Calculated properties

Calculations on O-site N (N_{O}) in monoclinic hafnium oxide (defect charge +2, O site with CN = 3, C1 point symmetry) with HSE06 at r2SCAN's lattice yield a length of the defect's N-O bond of 1.382 Å.